First-principles data

According to r2SCAN+U, Sc2GaTiO6 in R3 has a volume of 10.9 Å³ per atom.

At the r2SCAN+rVV10 level, rhombohedral ordered GeTe0.25Se0.75 in R3m, #160 shows a shear modulus of 23 GPa and a Young's modulus of 58 GPa.

At the r2SCAN+rVV10 level, orthorhombic InGeSb in Pmn21, #31 shows a volume of 30.4 Å³ per atom.

According to r2SCAN+U+rVV10, trigonal Fe2Ge2O3Cl8 in P-3, #147 has a volume of 27.4 Å³ per atom.

At the r2SCAN+rVV10 level, triclinic Cu3InAlBi3 in P-1, #2 shows an energy of formation of -0.07 eV per atom.

At the r2SCAN level, a tetragonal ScFeC(101) slab in P42/mmc, #131 shows a surface energy of 1.76 J/m².

At the r2SCAN+rVV10 level, hexagonal BiSb2Se5 in P63/mmc, #194 shows a volume of 27.6 Å³ per atom.

According to r2SCAN, the (10-14) surface of NaMoO2 in R-3m has a surface energy of 0.25 J/m².

At the r2SCAN level, hexagonal YZn4Ge2 in P63/mmc, #194 shows a net moment of 0.00 μB per atom.

At the HSE06 with independent particles, at long wavelengths level, hexagonal SrO2 (strontium peroxide) in P-6m2, #187 (wavelength: 589) shows a long-wave refractive index by independent particles on HSE06's bands of 1.66 and a long-wave birefringence by independent particles on HSE06's bands of 0.168.

At the PBEsol level, tetragonal MnFeN2 in I-42d, #122 shows a density of 6.29 g/cm³, an energy above competing phases of 2 meV/atom and a states at Fermi level of 0.70 per eV per atom.

According to r2SCAN+rVV10, orthorhombic CsRb2AuPb2Sn2 in Pmmn, #59 has a net moment of 0.00 μB per atom.